[r2SCAN+rVV10] unsupported ultrathin film of rutile-phase SnO₂ (P42/mnm) consisting of 6 cation planes parallel to (110), N-doped on O sites in a 2×1 cell, 2 N and 1 O vacancy per 43 Å² cell, bare, dopants in the second cation layer (remark: not checked against measurements): mean number of cations bound to N = 3, mean bond length of N = 2.030 Å, mean Bader charge of N = -1.54 e, shortest distance from N to N = 3.43 Å, shortest distance from N to O vacancy = 2.17 Å, mean change in the bond vectors far from the dopants = 0.01 Å
[r2SCAN+rVV10] a free-standing (001) film of 6 cation layers cut from monoclinic (P21/c) Hf0.5Zr0.5O2, Hf and Zr in alternate planes, 2×1 cell, bare, doped with 2 N for O and 1 O vacancy per 53 Å² cell, dopants in the middle layers (remark: not checked against measurements; the doped film is only metastable): mean number of cations bound to N = 4, mean bond length of N = 2.160 Å, mean Bader charge of N = -1.71 e, shortest distance from O vacancy to N = 2.26 Å, shortest distance from N to N = 3.83 Å, mean change in the bond vectors far from the dopants = 0.04 Å